perovskite BaTiO3 with 1 Ba for Ti and 1 O vacancy in 8 formula units, lowest arrangement found, stress-free, space group Cm, pseudocubic axes a ≤ b ≤ c
functional: PBEsol
remark: not checked against measurements; an anion lies between two sites, so this means little; the cell is polar, so this may be a frozen ferroelectric's response; includes local shifts around the defects
ionic dipole moment per unit volume from formal charges: 34.6 μC cm⁻²

perovskite SrTiO3 with 5 Hf for Ti in 8 formula units, one quasi-random cell, stress-free, space group P1, pseudocubic axes a ≤ b ≤ c
functional: r²SCAN+rVV10
remark: not checked against measurements; the cell is polar, so this may be a frozen ferroelectric's response; omits the quantum motion that keeps real SrTiO3 non-polar; includes local shifts around the defects
ionic dipole moment per unit volume from formal charges: 7.6 μC cm⁻²

perovskite SrTiO3 with 1 Hf for Ti in 4 formula units, (110) film clamped to the lattice of SrRuO3, space group P1, pseudocubic axes a ≤ b
functional: LDA
remark: not checked against measurements; for one orientation of the dopants; the cell is polar, so this may be a frozen ferroelectric's response; omits the quantum motion that keeps real SrTiO3 non-polar; includes local shifts around the defects
ionic dipole moment per unit volume from formal charges: 7.0 μC cm⁻²

Mg-doped anatase TiO2 (1 Mg substituting for Ti and 1 interstitial Mg per 8 formula units), most stable arrangement identified, P1 cell fully relaxed at 0 GPa, ideal anatase axis convention with a ≤ b
functional: PBEsol
remark: not checked against measurements; the cell is polar, so this may be a frozen ferroelectric's response; includes local shifts around the defects
ionic dipole moment per unit volume from formal charges: 8.6 μC cm⁻²

perovskite-phase SrTiO3 with 2 gadolinium substituted for strontium and 1 strontium vacancy for every 4 formula units, most stable configuration found, stress-free, Pm symmetry, pseudocubic setting (a ≤ b ≤ c)
functional: LDA
remark: not checked against measurements; the cell is polar, so this may be a frozen ferroelectric's response; omits the quantum motion that keeps real SrTiO3 non-polar; includes local shifts around the defects
ionic dipole moment per unit volume from formal charges: 27.8 μC cm⁻²

rutile-type TiO2 with 1 N and 1 F substituted on the O sublattice per 8-formula-unit cell, space group Cm, lowest-energy configuration sampled, fully relaxed at zero pressure, a ≤ b in the parent rutile frame
functional: PBEsol
remark: not checked against measurements; the cell is polar, so this may be a frozen ferroelectric's response; undoped rutile TiO2 comes out much too soft; includes local shifts around the defects
ionic dipole moment per unit volume from formal charges: 6.6 μC cm⁻²

perovskite-type SrTiO3 incorporating 1 Al on the Ti sublattice and 1 H in the interstices per 8 formula units, minimum-energy configuration among those sampled, fully optimized, P1 symmetry, a ≤ b ≤ c in pseudocubic notation
functional: r²SCAN+rVV10
remark: not checked against measurements; the cell is polar, so this may be a frozen ferroelectric's response; omits the quantum motion that keeps real SrTiO3 non-polar; includes local shifts around the defects
ionic dipole moment per unit volume from formal charges: 9.5 μC cm⁻²

perovskite-phase SrTiO3 with 2 nitrogen substituted for oxygen and 1 oxygen vacancy for every 8 formula units, most stable configuration found, stress-free, Pm symmetry, pseudocubic setting (a ≤ b ≤ c)
functional: r²SCAN+rVV10
remark: not checked against measurements; functionals disagree on whether it's polar; the cell is polar, so this may be a frozen ferroelectric's response; omits the quantum motion that keeps real SrTiO3 non-polar; includes local shifts around the defects
ionic dipole moment per unit volume from formal charges: 7.7 μC cm⁻²

anatase TiO2 co-doped with 1 Dy and 1 Ta on Ti sites per 8 formula units, most stable arrangement identified, P1 cell fully relaxed at 0 GPa, ideal anatase axis convention with a ≤ b
functional: PBEsol
remark: not checked against measurements; functionals disagree on whether it's polar; the cell is polar, so this may be a frozen ferroelectric's response; includes local shifts around the defects
ionic dipole moment per unit volume from formal charges: 4.9 μC cm⁻²

a (111) superlattice of perovskite SrTiO3 and BaTiO3, 2 and 2 cation planes in turn, stress-free, space group Cm, pseudocubic axes a ≤ b ≤ c
functional: LDA
remark: not checked against measurements; the cell is polar, so this may be a frozen ferroelectric's response; omits the quantum motion that keeps real SrTiO3 non-polar
ionic dipole moment per unit volume from formal charges: 13.1 μC cm⁻²

perovskite SrTiO3, (111) film at -0.5% biaxial strain, space group P-1, pseudocubic axes a ≤ b ≤ c
functional: r²SCAN+rVV10
remark: not checked against measurements; functionals disagree on whether it's polar; its symmetry isn't settled; omits the quantum motion that keeps real SrTiO3 non-polar
ionic dipole moment per unit volume from formal charges: 0.0 μC cm⁻²

rutile-structured TiO2 with Al-for-Ti and F-for-O substitutions (1 and 1, respectively, per 8-f.u. supercell), most stable structure found, P1 symmetry, (110) film epitaxially constrained to SnO2, axes referred to ideal rutile with a ≤ b
functional: r²SCAN+rVV10
remark: not checked against measurements; the cell is polar, so this may be a frozen ferroelectric's response; undoped rutile TiO2 comes out much too soft; includes local shifts around the defects
ionic dipole moment per unit volume from formal charges: 16.9 μC cm⁻²